Calculated properties

We ran r2SCAN+rVV10 on a free-standing (210) film of 7 cation layers cut from antipolar orthorhombic (Pbca) ZrO2 (indexed on a 10.1 × 5.3 × 5.1 Å cell, bare) (remark: not checked against measurements) and found that its mean metal–ligand bond distance ⟨d⟩ in metal layer 7 numbered from the termination with the higher vacuum level is 2.076 Å. We ran r2SCAN+rVV10 on a Pca2_1 HfO2 (111) slab in vacuum (8 cation layers) (polar direction c, at the film's own equilibrium in-plane lattice, areas of the bulk-truncated cell, no surface passivation) (remark: not checked against measurements) and found that its layer-averaged bond length for cation layer 7 (layer 1 at the positive polar face) is 2.120 Å and its layer-averaged bond length for cation layer 8 (layer 1 at the positive polar face) is 2.102 Å. We ran r2SCAN+rVV10 on a free-standing (110) film of 8 cation layers cut from monoclinic (P21/c) Hf0.5Zr0.5O2 (Hf and Zr in alternate planes, at +1.5% biaxial strain, bare) (remark: not checked against measurements) and found that its mean metal–ligand bond distance ⟨d⟩ in metal layer 7 numbered from the termination with the higher vacuum level is 2.137 Å and its mean metal–ligand bond distance ⟨d⟩ in metal layer 8 numbered from the termination with the higher vacuum level is 2.081 Å.